Computed values

At the r²SCAN level, AlBO3 (space group P21/c) shows an E_f of -2.92 eV atom⁻¹.

At the r²SCAN+rVV10 level, Na4RuH6 (space group R-3c) (no spin) shows an E_f of -0.35 eV atom⁻¹.

At the r²SCAN level, Mg3Mn2H16 (space group P-4) shows an E_f of -0.09 eV atom⁻¹.

At the r²SCAN+U level, LiFeGeO4 (space group Pc) shows an E_f of -1.90 eV atom⁻¹.

According to r²SCAN+rVV10, AuSn2SiAs3 (space group P4/mmm) has an E_f of 0.19 eV atom⁻¹.

At the r²SCAN level, Ca5La3Ni2Ti4N12 (space group Amm2) shows an E_f of -1.43 eV atom⁻¹.

According to r²SCAN, AuIr2O2F8 (space group P-1) has an E_f of -1.30 eV atom⁻¹.

According to r²SCAN, Mn6N (space group C2/m) has an E_f of -0.21 eV atom⁻¹.

At the r²SCAN level, Ca2Fe3RuSi4 (space group P1) shows an E_f of -0.46 eV atom⁻¹.

According to r²SCAN, Fe3CoB3 (space group I-4m2) has an E_f of -0.11 eV atom⁻¹.

According to r²SCAN, TaRu3 (space group Pm-3m) has an E_f of -0.20 eV atom⁻¹.

According to r²SCAN+rVV10, Cu2NiN2F4 (space group P2/m) has an E_f of -1.31 eV atom⁻¹.

At the r²SCAN+rVV10 level, NiCu2GeP4 (space group P1) shows an E_f of -0.19 eV atom⁻¹.

According to r²SCAN, Ti2ReO6 (space group P21/c) has an E_f of -2.73 eV atom⁻¹.

At the r²SCAN+U+rVV10 level, FeWCl6 (space group P-31m) shows an E_f of -1.05 eV atom⁻¹.

At the SCAN level, BaBe2N2 (space group I4/mcm) shows an E_f of -1.18 eV atom⁻¹.

According to r²SCAN, ZrB3 (space group Pmma) has an E_f of -0.74 eV atom⁻¹.

According to r²SCAN, Y4B (space group Cmcm) has an E_f of -0.15 eV atom⁻¹.

According to r²SCAN+rVV10, KNbSe2 (space group Cm) has an E_f of -1.17 eV atom⁻¹.

At the r²SCAN+rVV10 level, BiRh3S6 (space group P212121) shows an E_f of -0.56 eV atom⁻¹.

According to r²SCAN, ZnGeO2 (space group Pc) has an E_f of -1.49 eV atom⁻¹.

At the r²SCAN level, YFeBe (space group Pnma) shows an E_f of 0.07 eV atom⁻¹.

At the r²SCAN+rVV10 level, ZrC2N4 (space group R3c) shows an E_f of -0.61 eV atom⁻¹.

According to r²SCAN, TiMn2C (space group P4/nmm) has an E_f of -0.47 eV atom⁻¹.

At the r²SCAN+rVV10 level, LaNbF7 (space group P-1) shows an E_f of -3.81 eV atom⁻¹.

At the r²SCAN level, α-AlF3 (space group R-3c) shows an E_f of -3.87 eV atom⁻¹. Experiment gives AlF3 (R-3c) a formation enthalpy of -1510.4 kJ/mol (hexagonal, 298 K).

According to r²SCAN, Cu3VO6 (space group C2/m) has an E_f of -1.29 eV atom⁻¹.

At the r²SCAN+rVV10 level, ArSe2 (space group P6/mmm) shows an E_f of 0.14 eV atom⁻¹.

At the r²SCAN+rVV10 level, YBi2SbTe6 (space group F222) shows an E_f of -0.55 eV atom⁻¹.

According to r²SCAN, Al6Ge (space group Amm2) has an E_f of 0.02 eV atom⁻¹.

At the r²SCAN level, Mn2Ti3N5 (space group P4/mmm) shows an E_f of -1.40 eV atom⁻¹.

According to GGA-PBEsol, Sc3MnC4 (space group Immm) has an E_f of -0.51 eV atom⁻¹.